First-principles data

When orthorhombic TiPb2O2F4 (Aea2) is calculated with DFT-r2SCAN, the heat of formation is -2.77 eV/atom.

When monoclinic NbTa5C6 (C2/m) is calculated with DFT-r2SCAN, the magnetization M is 0.00 μB/atom.

When the tetragonal Zn2OSe (101) surface (I-42d) is calculated with DFT-r2SCAN, the surface energy is 0.65 J m-2.

We ran DFT-r2SCAN on the (10-1) surface of ScNb5C6 (C2/m) and found that its surface energy is 1.57 J m-2.

We ran HSE06+D3 on monoclinic BiLuO4 (P21/c) and found that its heat of formation is -2.07 eV/atom.

When Cu2MgSiSe3S (Cm) is calculated with r²SCANh, the theoretical Eg^dir is 2.18 eV, the theoretical fundamental gap including spin–orbit effects is 2.15 eV, the calculated density is 4.43 g/cm³ and the decomposition energy (negative if stable) is 5 meV per atom.

We ran DFT-r2SCAN on orthorhombic GaScS3 (Pnma) and found that its bulk modulus is 37 GPa.

We ran r²SCAN+rVV10 on hexagonal NaGeP (P63mc) and found that its shear elastic modulus is 32 GPa and its Young's modulus of elasticity is 78 GPa.

We ran DFT-r2SCAN on orthorhombic silicon carbide (SiC) (Cmc21) and found that its r2SCAN electronic dielectric constant is 6.41. In experiments on SiC (phase not stated), the electronic permittivity is 6.7 (table mostly at 300 K).

We ran perturbation theory for the dielectric response (r²SCAN) on downeyite (selenium dioxide) and found that its electronic dielectric constant used for the polaron calculation is 3.92.

When trigonal Ge3B7As3N7 (P3) is calculated with DFT-r2SCAN, the calculated density is 3.48 g/cm³, the decomposition energy (negative if stable) is 9 meV per atom and the atomisation energy per atom is 5.83 eV/atom.

We ran DFT-r2SCAN on Li4OCl2 (I4/mmm) and found that its shear elastic modulus is 29 GPa and its Young's modulus of elasticity is 72 GPa.

We ran HSEsol on triclinic SnAl4Zn7Ag4Te16 (P1) (NM calculation) and found that its heat of formation is -0.46 eV/atom.

When rhombohedral Al20Mg2Na4O33F2 (R-3m) is calculated with DFT-r2SCAN, the heat of formation is -3.19 eV/atom.

When tetragonal Al2Ru3Si2 (I4/mmm) is calculated with DFT-r2SCAN, the calculated density is 7.51 g/cm³, the decomposition energy (negative if stable) is -16 meV per atom, the atomisation energy per atom is 5.81 eV/atom and the N(EF) is 0.29 per eV per atom.

When the monoclinic Al5BeAg5CaTe12 (20-1) surface (C2) is calculated with DFT-r2SCAN, the surface energy is 0.31 J m-2.

We ran r²SCAN+rVV10 on triclinic Cs2C14As3 (P-1) and found that its magnetization M is 0.02 μB/atom.

We ran DFT-r2SCAN on hexagonal Sn2Ti5B8 (P-6m2) and found that its magnetization M is 0.00 μB/atom.

We ran HSE06 with spin-orbit coupling where it matters, at 300 K on triclinic GaAgSi3H2Br2Cl (P-1) and found that its valence-band DOS effective mass md* from HSE06 is 1.16 m0.

When monoclinic V3Cr2Sc3Co4O16 (P21) is calculated with DFT-HSE06, the theoretical Eg^dir is 2.80 eV.

When monoclinic Cu7PbCa7SrF32 (P2) is calculated with r²SCAN+U, the average volume per atom is 13.1 Å^3/atom.

When monoclinic strontium titanate (SrTiO3) (C2/m) is calculated with r²SCANh, the theoretical Eg^dir is 3.52 eV, the calculated density is 4.33 g/cm³ and the decomposition energy (negative if stable) is 125 meV per atom. Experiment gives SrTiO3 (Pm-3m) a density of 5.1 g/cm³ (synthetic, specific gravity). Experiment gives SrTiO3 (cubic perovskite) a smallest direct gap of 3.75 eV (Γ-Γ).

We ran DFT-r2SCAN on Rh2TiSn (Pmma) and found that its average volume per atom is 16.0 Å^3/atom.

We ran DFT-r2SCAN on monoclinic titanium dioxide (TiO2) (C2/m) and found that its calculated density is 3.81 g/cm³, its decomposition energy (negative if stable) is 12 meV per atom and its atomisation energy per atom is 6.77 eV/atom. Measurements on TiO2 (phase not stated) find a density of 4.26 g/cm³ and a cohesive energy of 1913 kJ/mol (standard enthalpy of atomisation at 298 K).